| Crystal | Symmetry | System | Method | Result |
|---|---|---|---|---|
| L10 CdPt(101) | - | sites: 2 | RPA, on RPBE's structures | adsorption energy of CO in the random phase approximation -1.28 eV |
| LaNiSn | Pnma | - | r²SCAN | incompressibility 70 GPa |
| trigonal AlC2GaTi3 | P3m1 | - | r²SCAN | E_f -0.73 eV atom⁻¹ |
| monoclinic Ca2HfO6Ti | P21/c | - | PBE0 | volume per atom 11.9 Å³ per atom |